trigonal SnGe (P3m1, No. 156), (0001) in-plane biaxial strain of +2%, no out-of-plane cell relaxation by PET-OMAD-S (machine-learned potential) → strain energy E_s 7.608 meV per atom, average in-plane normal stress (+ tensile, − compressive) 2.048 GPa
Al3As2Sb (I-4m2) by AM05 → direction-averaged hole mass m_h (harmonic mean) 0.208 m₀, Voigt–Reuss–Hill shear modulus 35.43 GPa, VRH-averaged elastic modulus E 89.59 GPa, elastic stiffness c11 118.1 GPa, elastic stiffness c12 25.88 GPa